Computed values

We ran ωB97M-V//ωB97X-D3(BJ) on the gas-phase DEA channel Ru(CO)4(thf) + e⁻ → Ru(CO)4⁻ + THF (thf: tetrahydrofuran) (remark: not checked against measurements) and found that its 0 K thermochemical limit for the reaction is -1.04 eV.